formula; system; functional; remark; core-level Zn 2p binding-energy shift (relative to its element's mean in the defect-free film) [eV]
amorphous InGaZnO4; "Zn atom (neighbours O at 1.97, 1.98, 2.11, 2.12 and 2.20 Å; nearest metal Zn at 2.83 Å), undefected host, quenched structure no. 7"; r2SCAN ΔSCF; "not checked against measurements; a learned potential made the glass"; -0.26